DFT results

Calculations on ScU₃O₁₀ (P1̄) with r2SCAN+U yield an elastic constant (C44) of 73.3 GPa, an elastic constant (C55) of 84.4 GPa, an elastic constant (C66) of 102 GPa, an elastic constant (C14) of -23.3 GPa, an elastic constant (C15) of -10.8 GPa and an elastic constant (C16) of 4.7 GPa.

Calculations on CaCu₃Fe₂Sb₂O₁₂ (Pn3̄) with r2SCAN+U yield a nearest neighbours (Cu–O) of 1.97 Å, a nearest neighbours (Sb–O) of 1.99 Å, a nearest neighbours (Fe–O) of 2.02 Å and a nearest neighbours (Ca–O) of 2.64 Å.